First-principles data

With HSE06, we obtain for HfZrNiS4 (space group Cm) (+2% biaxial (001) strain at constant perpendicular cell length) a computed direct band gap of 0.992 eV, an E(ε) − E(0) of 7.933 meV atom⁻¹ and an average in-plane stress (σ_xx + σ_yy)/2 (tensile > 0) of 3.165 GPa.
With HSE06, we obtain for Cd4SSe3 (space group R3m) ((0001)-plane biaxial strain: +1%) a computed direct band gap of 1.526 eV, an E(ε) − E(0) of 1.576 meV atom⁻¹ and an average in-plane stress (σ_xx + σ_yy)/2 (tensile > 0) of 0.893 GPa.
Calculations on InGaSSe (space group R3m) ((0001)-plane biaxial strain: -2%) with HSEsol yield a computed direct band gap of 1.834 eV.
Calculations on CdSnGe2O6 (space group R3) with HSE06 yield a computed direct band gap of 2.878 eV and a direction-averaged hole mass m_h (harmonic mean) of 1.204 m_e.